First-principles data

| formula | symmetry | case | theory | remark | result |
|---|---|---|---|---|---|
| Cd₂MnO₄ | Fmmm, No. 69 | pressure: 7.5 GPa | HSE06 | - | magnetic moment 0.00 Bohr magnetons per atom |
| CdZnGa4O8 | F-43m | - | PBEsol | doubtful | B_0 178 GPa |
| AuAg₃ | Pmmn, No. 59 | uniaxial ε_[010] = +2.4%, ε_⊥ = 0 | EAM (force field) | - | E_strained − E_unstrained 4.899 meV atom⁻¹; tension-positive uniaxial stress 3.735 GPa |
| Sn₂ZnO₃ | C2/m, No. 12 | (001) plane strained biaxially by +3% | r2SCAN | - | distance from tin to the furthest atom in its first coordination sphere 2.227 Å; out-of-plane strain ε_⊥ for the (001) orientation -0.268 % |
| Pb₂Sn₂SeSTe₂ | Pm, No. 6 | (001) plane strained biaxially by -0.5% | PBE | - | lattice parameter a 7.631 Å; b lattice parameter 4.402 Å; c-axis lattice parameter 7.774 Å; calculated density 6.849 g/cm^3; average nearest-neighbour interatomic distance 3.017 Å; shortest bond length from Pb to its first coordination sphere 2.898 Å |
| Y₅Ni₂Bi | I4/mcm, No. 140 | - | PBEsol | doubtful: the average over energy may be far from the value at the Fermi level itself, and can even change the other way | density of electronic states g(E) within roughly 0.4 eV on either side of the Fermi level 1.037 states/eV per atom |
| AlB₃N₃P | Pmm2, No. 25 | - | PBE+D3(BJ) | doubtful | directionally averaged hole effective mass (harmonic mean) 0.461 m0 |
| In₆P₂As₃Sb | Cm, No. 8 | - | PET-OMAD-S (machine-learned potential) | - | lowest optical phonon frequency at Γ (imaginary shown as negative) 35.93 1/cm |
| Sn₂SiGeSe₈ | P1̄, No. 2 | - | PBEsol | - | distance from selenium to the furthest atom in its first coordination sphere 3.013 Å |
| ZrNb₃ | Cmmm, No. 65 | (001) plane strained biaxially by +2.4% | ADP (force field) | doubtful: it relaxed to a cell whose proportions differ from the given one's by over 8% | E_strained − E_unstrained 13.88 meV atom⁻¹; mean in-plane stress (negative in compression) 4.852 GPa |
| CuPdNiIn | F4̄3m, No. 216 | - | PBE | - | calculated density 9.671 g/cm^3; average nearest-neighbour interatomic distance 2.676 Å; lattice parameter a 6.179 Å; average nearest-neighbor distance at the 8-coordinate In site 2.676 Å |
| ordered GaSe₀.₅S₀.₅ | - | atomically thin sheet, in-plane strain: +2%, biaxial | PBE | - | CBM effective mass 0.18 m0 |